compound & space group & theory & remark & DOS within ~0.4 eV of EF [states/eV per atom] \\
\hline
YPtZnAl2 & No. 107 & HSE06 & - & 0.418 \\
Ti4CrCN4 & No. 12 & PBEsol & not the ground state; doubtful: the average over energy may be far from the value at the Fermi level itself, and can even change the other way & 0.452 \\
Hf2TiSi2 & No. 127 & vdW-DF2 & - & 0.799 \\
Ir7In & No. 225 & vdW-DF3-opt2 & - & 0.830 \\